DFT results

crystal, symmetry, case, theory, result
SrMgAlTaO6, F-43m, -, PBE, highest zone-centre vibration of the computed cell 879.9 cm⁻¹
PtCu(11-20), P-6m2, film thickness 4.1 Å, PW91, work function 4.72 eV